Computed values

Task: estimate the r2SCAN+rVV10 result for monoclinic C<sub>6</sub>H<sub>8</sub>CuIN<sub>2</sub> in P2<sub>1</sub>/c, No. 14.
Answer: quadrupole coupling size (I) 447 MHz and highest NQR line (I) 119 MHz